{"formula": "Co₃AlO₆", "sg": "R3, rhombohedral", "xc": "r2SCAN", "volume per atom [Å^3/atom]": 8.5}
{"formula": "GeO2", "sg": "I41/amd", "case": "temperature: 300, bands: hse06, carriers: electrons, doping: 19", "xc": "AMSET (r²SCAN's bands fitted to HSE06's, with spin-orbit coupling)", "AMSET-predicted Seebeck coefficient α at 300 K for 10¹⁹ cm⁻³ electron doping [uV/K]": -128, "peak n-type thermoelectric power factor S²σ at 300 K from AMSET [μW/(cm K²)]": 4.4, "n-type PF_max at 300 K (AMSET, best axis) [μW/(cm K²)]": 4.6, "best-to-worst-axis S²σ ratio at 300 K from AMSET, at the electron concentration that maximizes the best-axis S²σ": 1.1, "peak dimensionless figure of merit for electron carriers at 300 K with an assumed phonon thermal conductivity κph": 0.13}
{"formula": "LiGa₂SnSb", "sg": "P4̄m2, tetragonal", "xc": "r2SCAN", "shear modulus G [GPa]": 34, "elastic modulus [GPa]": 84}
{"formula": "Ti₂InN(101̄4) slab", "sg": "R3̄m, rhombohedral", "xc": "r2SCAN", "surface energy per unit area [J/m2]": 1.23}